DFT results

[r2SCAN on PBEsol geometries] ZrN (Fm-3m), randomly distributed Ti_Zr substitutional defects, 24% of Zr sites, equivalent to 12.0 per 100 total lattice sites: rough share of the projected density of states at the Fermi level (on Zr) = 47 %, rough share of the projected density of states at the Fermi level (on N) = 15 %, rough share of the projected density of states at the Fermi level (on Ti) = 38 %
[r2SCAN on PBEsol geometries] Al (Fm-3m), randomly distributed Ga_Al substitutional defects, concentration of 25.0 per 100 host sites (remark: a cell changed shape, which a film might not allow): rough share of the projected density of states at the Fermi level (on Al) = 52 %, rough share of the projected density of states at the Fermi level (on Ga) = 48 %